DFT results

[r2SCAN ΔSCF on r2SCAN+rVV10 geometries] a-Al2O3 with OH coverage of 7.2 nm⁻², Al atom (bonded to 3 Cl, and to O of the surface) of intact adsorbed AlCl3, coverage 0.90 per nm² (remark: its lab check passed, but had no case like this; one small patch, and a learned potential made the glass; the surface is metastable, as it has a lower form; its calibration, in a metal, may not carry over; a bond of the surface opens): Al 2p3/2 XPS peak position on a binding-energy scale zeroed at the adsorbate-free surface's vacuum level and calibrated with one measured line = 80.04 eV